Computed values

As2SSe2 (space group R-3m), under biaxial strain of -1.5% in the (0001) plane | rVV10 | strain energy per atom: 3.974 meV atom⁻¹ | mean in-plane stress (negative in compression): -1.854 GPa
SbAlO3 (space group Pm-3m) | DFT (LDA) | computed electronic band gap: 1.01 eV
SbNO (space group Cc), under biaxial strain of +1% in the (001) plane | DFT-PBEsol | lowest optical phonon frequency at Γ (imaginary shown as negative): 126.9 cm⁻¹ | ⟨ε∞⟩: 4.351 | mean long-wavelength refractive index: 2.086
Sr2PdZnN (space group P4/mmm) | HSE12 | lowest optical phonon frequency at Γ (imaginary shown as negative): 44.70 cm⁻¹
W3Cr (space group Pm-3n) | DFT-PBEsol | formation energy per atom: 0.11 eV atom⁻¹
LuBi2O4Cl (space group P4/mmm) | DFT-PBEsol | lowest optical phonon frequency at Γ (imaginary shown as negative): 57.08 cm⁻¹
Cs2SeI4 (space group I4/mmm) | DFT (LDA) | directionally averaged hole effective mass (harmonic mean): 3.159 mₑ
AgSn2 (space group C2/m) | LDA (VWN) | N(E) within ~0.2 eV of EF: 0.402 states/eV per atom
Mg4IrCu (space group I422) | LAK | N(E) within ~0.2 eV of EF: 0.199 states/eV per atom
TiPd4 (space group I4/m), on the lattice of CrPd4 | DFT-r2SCAN (remark: without LO-TO splitting) | highest-frequency Γ mode without LO–TO splitting: 198 cm⁻¹
BaMoAsO6 (space group P312) | SevenNet-l3i5 (machine-learned potential) | lowest optical phonon frequency at Γ (imaginary shown as negative): 55.61 cm⁻¹
MgHfPdIn (space group F-43m) | DFT-HSE06 (remark: doubtful) | mean Fermi velocity ⟨vF⟩: 6.866 10⁵ m/s
Hf3TiN4Br4 (space group Pm) | DFT (LDA) (remark: doubtful: it includes the strain energy of another functional's geometry) | mixing enthalpy with respect to R-3m TiNBr and R-3m HfNBr: 13.30 meV atom⁻¹
Ga2AlBSb4 (space group P-42m) | DFT-r2SCAN (remark: without LO-TO splitting) | highest-frequency Γ mode without LO–TO splitting: 470 cm⁻¹
CsMgInBr2Cl4 (space group C2) | DFT-PBEsol | lowest optical phonon frequency at Γ (imaginary shown as negative): 35.98 cm⁻¹ | ⟨ε∞⟩: 2.855 | mean long-wavelength refractive index: 1.690
D03 triiron silicide, ε_[001] = -0.8%, uniaxial | HISS | computed electronic band gap: 0.00 eV; vs experiment: unstrained Fe3Si (Fm-3m): band gap 0 eV (metallic, no gap)
YCrF6 (space group R-3), -4.5% (0001) biaxial strain, out-of-plane dimension fixed | r2SCAN+rVV10 | maximum local spin moment: 2.548 Bohr magnetons | strain energy per atom: -11.24 meV atom⁻¹ | mean in-plane stress (negative in compression): 0.955 GPa
Pb2SnSSe2 (space group P-3m1), under biaxial strain of +2% in the (10-10) plane | DFT-r2SCAN | volume: 28.4 Å³/atom
LaGaAl (space group C2/m) | DFT (LDA) | volume: 22.1 Å³/atom
HfZr2Ru3Fe3Si3 (space group Imm2) | MACE-MPA-0 (machine-learned potential) | volume: 14.1 Å³/atom
Na2ZnGeCl6 (space group R3) | DFT-PBEsol | directionally averaged hole effective mass (harmonic mean): 4.301 mₑ | isotropic shear modulus μ (Hill approximation): 6.05 GPa | E_VRH: 15.94 GPa | C11: 28.25 GPa | C12: 13.10 GPa
ZrNi2Cu3 (space group P6/mmm) | DFT-r2SCAN | ρλ product along [001]: 8.103 10⁻¹⁶ Ω m²
Cs2Hg3Hf2S8 (space group P-1) | MACE-MPA-0 (machine-learned potential) | lowest optical phonon frequency at Γ (imaginary shown as negative): 19.06 cm⁻¹
Mo2IrZn (space group P4/mmm), using the Fe2IrZn cell parameters | DFT-HSE06 (remark: without LO-TO splitting) | highest-frequency Γ mode without LO–TO splitting: 295 cm⁻¹